First-principles data

tetragonal PdCrGeO₆ (space group P4₂nm) by r2SCAN → Pugh ratio (K/G) 2.31, vl 7.98 km s⁻¹, sound velocity vT (shear mode) 4.18 km s⁻¹, average acoustic velocity 4.68 km s⁻¹, θD 652 K, κL,min 2.0 W/m-K
tetragonal HfTi₂Pd₄Sb₄ (space group I4̄2m) by r2SCAN shifted to the HSE06 gap → computed absorption onset energy minus bandgap 0.55 eV, direct absorption onset at α = 10 μm⁻¹ 1.73 eV, α_dir(589 nm) 50 per μm, maximum theoretical PV efficiency for a 0.5-micrometer-thick absorber (direct absorption only) 17.9 %